Q: What does a dielectric-dependent hybrid + spin-orbit coupling give for a Ba0.5Sr0.5Zr0.25Ge0.75O3/NaTaO3 heterostructure, (001) orientation, at the in-plane lattice constant of Ba0.5Sr0.5Zr0.25Ge0.75O3?
A: The hole barrier from the first layer into the second is 0.315 eV, the calculated first layer's gap is 4.265 eV and the calculated second layer's gap is 4.309 eV.

Task: estimate the r²SCAN+rVV10 result for Fm-3m NbN(100) with a R-3m Sb(0001) overlayer.
Answer: work of separation 0.78 J/m², shortest distance across 2.89 Å and contact potential 1.17 eV

Task: estimate the r²SCAN with HSE06 band edges result for V2C on top of AlGaSb2(110) (remark: this method failed its lab check).
Answer: electron barrier 0.35 eV and hole barrier 0.50 eV

Task: estimate the r²SCAN+rVV10 with HSE06 band edges result for the P6_3mc ZnS(10-10) [4H polytype]/Cmcm MgTi2O5(001) heterojunction.
Answer: valence offset (film less substrate) 0.83 eV and conduction offset (film less substrate) -0.18 eV

Q: What does r²SCAN give for CrP2 on top of Si(110)?
A: The interface energy is 1.29 J/m².

Q: What does r²SCAN give for Sb substituting for As or P at the In0.5Ga0.5As/InP(001) interface (2D concentration of 0.72×10¹⁴ atoms per cm²)?
A: The segregation energy (from the interior of InP) is -0.03 eV, the segregation energy (from the interior of In0.5Ga0.5As) is 0.04 eV and the shift of the band offsets (In0.5Ga0.5As less InP) is 0.00 eV.

Task: estimate the r²SCAN with hybrid band edges result for a GaN channel with an Al0.8Ga0.2O1.29N0.14 dielectric (remark: a learned potential made the glass).
Answer: hole barrier 1.211 eV

Task: estimate the HSE result for sevenfold CoSi2(001)/Si(001) interface with C substituted for Si (2D concentration of 1.69×10¹⁴ atoms per cm²) (remark: another sort of site lies lower; an idealized interface; the same calculation in r2SCAN failed its lab check).
Answer: shift of the electron barrier (doped less clean) 0.04 eV

Q: What does r²SCAN+rVV10 give for Pnma PbBr2(001) with a P6/mmm NbAu2(10-10) overlayer (remark: this method failed a lab check: work of separation)?
A: The work of separation is 1.72 J/m².

Q: What does r²SCAN give for a crystalline Ir3Hf electrode on Al2O3 (remark: a learned potential made the glass)?
A: The work function of the parted electrode is 3.940 eV and the unrelaxed work of separation is 3.277 J/m².

Q: What does r²SCAN with HSE06 band edges give for a crystalline Nb3Hf electrode on Al2O3, with 2 O/nm² at the interface (remark: a learned potential made the glass; doubtful)?
A: The hole barrier is 4.463 eV.

Task: estimate the r²SCAN+rVV10 result for P-6m2 WN(0001) with a Cmcm ScSi(001) overlayer.
Answer: work of separation 4.42 J/m², shortest distance across 2.52 Å and contact potential -1.77 eV

Q: What does r²SCAN+rVV10 give for the P-4m2 InGaP2(001) [zincblende (100)]/I-42d ZnGeAs2(100) heterojunction, lattice match 3 (remark: not checked against measurements)?
A: The valence offset (film less substrate) is -0.44 eV and the conduction offset (film less substrate) is 0.35 eV.

Task: estimate the r²SCAN result for B segregated on the Si site at the C49-TiSi2(131)/Si(111) contact interface (2D concentration of 0.65×10¹⁴ atoms per cm²) (remark: another sort of site lies lower; an idealized interface; this method failed its lab check).
Answer: segregation energy (from the interior of Si) -0.51 eV, segregation energy (from the interior of C49-TiSi2) -0.01 eV and shift of the electron barrier (doped less clean) 0.01 eV

Q: What does r²SCAN+rVV10 give for R-3m B6As(10-11) with a Pm-3m AuZn(110) overlayer?
A: The shortest distance across is 2.21 Å and the interface dipole is -0.55 eV.

Task: estimate the r²SCAN result for substitutional As on Ge or Si sites at the Si0.5Ge0.5/Ge(001) interface (2D concentration of 1.55×10¹⁴ atoms per cm²) (remark: the alloy is an ordered stand-in).
Answer: energy relative to the main interface site (in place of Si, in the second atomic layer of Si0.5Ge0.5) 0.08 eV, energy relative to the main interface site (in place of Si, in the interior of Si0.5Ge0.5) 0.03 eV and energy relative to the main interface site (in place of Ge, in the interior of Si0.5Ge0.5) -0.06 eV